When Mn on Zn's site in ZnInGaO4 (R3m) (ordered model, charge +1, 4 unpaired electrons) is calculated with PBEsol (remark: its small supercell probably lowers the symmetry), the distance between Mn and its nearest O neighbour is 1.89 Å, the spring constant for stretching between manganese and the closest oxygen atom is 7.8 eV/Å², the Mn–O distance (2nd to 3rd nearest O atoms) is 1.97 Å, the radial force constant kr between Mn and each of the 2nd to 3rd closest neighbouring O atoms is 4.2 eV/Å², the distance between Mn and its 4th closest O neighbour is 1.98 Å and the Mn–O stretching force constant for the 4th nearest O atom is 3.8 eV/Å².